Calculated properties

An O atom (neighbours Zn at 1.84 Å (which has 3 O), Zn at 1.90 Å (4 O), In at 2.07 Å (6 O)) in a-InGaZnO₄ at a low density of 4.75 g/cm³ (pristine, quenched model 3, 1 eV broadening, energies calibrated against the measured ZnO peak) was studied in r2SCAN with a full core hole (remark: not checked against measurements; a learned potential made the glass), where its oxygen K-edge photoabsorption cross section at peak 1 of 3 equals 1.15 Mb, its absolute height of the 2nd of 3 peaks in the oxygen K-edge absorption spectrum equals 0.71 Mb and its O K-edge XANES intensity at the top of peak 3 of 3 (as a cross section) equals 0.60 Mb.